DFT results

## clean m-HfO₂(-111), C atom (bonded to 3 F and C) of intact adsorbed CF3COOH, adsorption density 0.76 nm⁻²
r²SCAN on r²SCAN+rVV10 geometries results
remark: at best metastable, as a reacted form is lower; a bond of the surface opens
Bader charge on C in the ground state: 1.89 e
Q_Bader of C (final state, incl. core-hole charge): 0.94 e
ΔN_Bader of the adsorbate (core-hole state minus ground state, overestimates charge transfer): 0.23